r²SCAN run on cubic Hg₃TeO₆ (Ia3̄, #206) finished: volumetric mass density = 8.76 g/cm³, energy relative to competing phases = -34 meV/atom, cohesive energy per atom = 2.78 eV atom⁻¹
r²SCAN run on monoclinic Zr₂Rb₂O₅ (C2/m, #12) finished: volumetric mass density = 4.13 g/cm³, energy relative to competing phases = 65 meV/atom, cohesive energy per atom = 5.99 eV atom⁻¹
r²SCAN+rVV10 run on trigonal KCsTeO₃ (P3̄m1, #164) finished: volumetric mass density = 4.40 g/cm³, energy relative to competing phases = -6 meV/atom, cohesive energy per atom = 3.81 eV atom⁻¹
r²SCAN run on Ti2B (Cmcm) finished: volumetric mass density = 4.54 g/cm³, energy relative to competing phases = 63 meV/atom, cohesive energy per atom = 5.72 eV atom⁻¹, electronic DOS g(E_F) = 0.83 per eV per atom
GGA-PBEsol run on hexagonal TaCdS₂ (P6₃/mmc, #194) finished: volumetric mass density = 7.51 g/cm³, electronic DOS g(E_F) = 0.48 per eV per atom
r²SCAN run on tetragonal MgNaP (P4/nmm, #129) finished: volumetric mass density = 2.03 g/cm³
GGA-PBE run on AcSn2 (Cmcm) finished: volumetric mass density = 7.73 g/cm³, energy relative to competing phases = 51 meV/atom, cohesive energy per atom = 3.90 eV atom⁻¹, electronic DOS g(E_F) = 0.62 per eV per atom
r²SCAN run on tetragonal AlFe₂ (I4/mmm, #139) finished: volumetric mass density = 6.19 g/cm³, energy relative to competing phases = 27 meV/atom, cohesive energy per atom = 4.51 eV atom⁻¹, electronic DOS g(E_F) = 0.41 per eV per atom
r²SCAN run on tetragonal SrB₂C₂ (I4/mcm, #140) finished: volumetric mass density = 3.73 g/cm³, energy relative to competing phases = -38 meV/atom, cohesive energy per atom = 6.26 eV atom⁻¹
r²SCAN+rVV10 run on KIO2F2 (Pca21) finished: volumetric mass density = 3.88 g/cm³, cohesive energy per atom = 3.22 eV atom⁻¹
r²SCAN+rVV10 run on anti-K2NiF4-type Ba₄As₂O finished: volumetric mass density = 5.23 g/cm³, energy relative to competing phases = -26 meV/atom, cohesive energy per atom = 4.36 eV atom⁻¹
r²SCAN+rVV10 run on rhombohedral AgGe₂SbTe₄ (R3̄m, #166) finished: volumetric mass density = 6.76 g/cm³, energy relative to competing phases = 42 meV/atom, cohesive energy per atom = 3.06 eV atom⁻¹
r²SCAN run on rhombohedral LaTlO₂ (R3̄m, #166) finished: volumetric mass density = 8.08 g/cm³, energy relative to competing phases = 112 meV/atom, cohesive energy per atom = 5.36 eV atom⁻¹
rev-vdW-DF2 run on InGeTe3 (R-3) finished: volumetric mass density = 5.94 g/cm³, energy relative to competing phases = 11 meV/atom
r²SCAN+rVV10 run on K3(BH4)2Cl (P-3m1) finished: volumetric mass density = 1.51 g/cm³, energy relative to competing phases = 4 meV/atom, cohesive energy per atom = 3.24 eV atom⁻¹
r²SCAN+rVV10 run on trigonal Cs₃Sb₂I₃Br₆ (P3m1, #156) finished: volumetric mass density = 4.50 g/cm³, energy relative to competing phases = 6 meV/atom, cohesive energy per atom = 2.75 eV atom⁻¹